DFT results

Within r2SCAN, the (20-1) surface of Hf3Cu4Sn4 in C2/m (remark: on (20−1), nearest to Hf) is found to have a final-state energy for NH3 dissociation onto adjacent sites (r2SCAN) of -1.58 eV.
Within r2SCAN, the (110) surface of Th3Cu4Sn4 in Immm (remark: on (110), nearest to Th) is found to have a final-state energy for NH3 dissociation onto adjacent sites (r2SCAN) of -1.09 eV.